Simulation summary

CaKCO3F(11-20) surface [P-6m2], 5.2 Å thick film; DFT-r2SCAN; electron affinity: 1.30 eV
CdBr2, Au_Cd in a sheet, sublattice concentration 1/12; DFT-r2SCAN; electron affinity: 5.81 eV